First-principles data

Crystal  Functional  Shortest bond from adsorbate Ir to surface Al [Å]  Shortest bond from adsorbate Ir to surface Ir [Å]  Ir-H bond length within the adsorbate [Å]
IrH adsorbed on IrAl(110) exposing both Al and Ir atoms  rev-vdW-DF2  2.36  2.62  1.62